TaVP2 in Imm2 was studied in PET-OMat-S (machine-learned potential), where its bulk modulus equals 177 GPa.
A (100) slab of ordered ZnS0.8Se0.2 in Imm2 (7.7 Å thick layer) was studied in r²SCAN, where its electron affinity equals 3.36 eV.
A (0001) slab of C40 WSi2 (8.8 Å thick layer) was studied in GGA-PBEsol, where its surface energy equals 2.21 J/m².
Within GGA-PBEsol, the neutral point defect H_i in TiSi3C4 in R3m (32-atom simulation cell) is found to have a largest shift of a host atom of 0.162 Å.
ordered In0.5Ga0.5As0.5Sb0.5 in R3m was studied in LDA, where its lattice constant a equals 4.262 Å and its lattice constant c equals 21.12 Å.
Within GGA-PBEsol, a (100) slab of LaTiSi2 in Pmn2_1 (3.7 Å thick layer) is found to have a work function of 3.09 eV.
Within GGA-PBE, the neutral point defect Sn_Nb in NbSnS2 in P6_3/mmc (32-atom simulation cell) is found to have a mean outward shift of the defect site's first shell of neighbours of 0.109 Å and a largest shift of a host atom of 0.112 Å.
The neutral point defect Ta_W in TaWC2 in P-6m2 (32-atom simulation cell) was studied in GGA-PBEsol, where its mean outward shift of the defect site's first shell of neighbours equals 0.018 Å and its largest shift of a host atom equals 0.025 Å.
A neutral Se-on-W antisite (next to 3 Se and 3 Te) in W2Se3Te in P3m1 (24-atom cell) was studied in rev-vdW-DF2, where its computed gap between filled and empty levels equals 0.000 eV.
The neutral point defect V_Ta in TaW2N3 in P-6m2 (24-atom supercell, referenced to the pure elements) was studied in PET-MAD-S 1.6 (machine-learned potential), where its formation energy equals -0.42 eV.
The (010) surface of FeNiB2 in Pmn21 (5.1 Å film) was studied in PET-OMat-S (machine-learned potential), where its surface energy equals 2.09 J/m².
A (11-20) slab of SrCu2Ga in R-3m (8.5 Å thick layer) was studied in PET-OMat-S (machine-learned potential), where its surface energy equals 0.87 J/m².
Within GGA-PBEsol, Hg2As3I in C2/c is found to have an electron effective mass of 0.13 electron masses.
ordered Ga0.6Al0.4As0.6P0.4 in Cm was studied in PBE+D3(BJ), where its computed band gap equals 1.45 eV.
A (10-10) slab of WN in P6_3mc (5.1 Å thick layer) was studied in GGA-PBE, where its density of states within about 0.4 eV of the Fermi level equals 0.805 states/eV per atom.
In experiments on the (110) surface of Au (Fm-3m), the work function is 5.2 eV (fcc, single crystal, (110) face). A (110) slab of fcc Au (7.2 Å thick layer) was studied in r2SCAN+SOC, where its work function equals 4.96 eV.